According to r2SCAN, Sr2ZrRh4Sb3 in P-4m2 (remark: metallic, and in good metals electrons carry most of the heat) has a bulk over shear modulus of 3.01, a longitudinal sound speed of 4.43 km/s, a transverse sound speed of 2.13 km/s, a mean sound speed of 2.39 km/s, a Debye temperature of 255 K and a minimum lattice thermal conductivity of 0.62 W/(m K).
According to r2SCAN+rVV10, AgV2Te4 in I4_1/amd (remark: metallic, and in good metals electrons carry most of the heat) has a bulk over shear modulus of 5.41, a longitudinal sound speed of 3.37 km/s, a transverse sound speed of 1.30 km/s, a mean sound speed of 1.47 km/s, a Debye temperature of 146 K and a minimum lattice thermal conductivity of 0.37 W/(m K).
At the r2SCAN level, Pd9Au2Bi in P4/mmm (remark: metallic, and in good metals electrons carry most of the heat) shows a bulk over shear modulus of 4.08, a longitudinal sound speed of 4.03 km/s, a transverse sound speed of 1.73 km/s, a mean sound speed of 1.96 km/s, a Debye temperature of 231 K and a minimum lattice thermal conductivity of 0.66 W/(m K).
At the r2SCAN level, Pd12AuIn3 in P4/mmm (remark: metallic, and in good metals electrons carry most of the heat) shows a bulk over shear modulus of 3.91, a longitudinal sound speed of 4.31 km/s, a transverse sound speed of 1.88 km/s, a mean sound speed of 2.13 km/s, a Debye temperature of 252 K and a minimum lattice thermal conductivity of 0.71 W/(m K).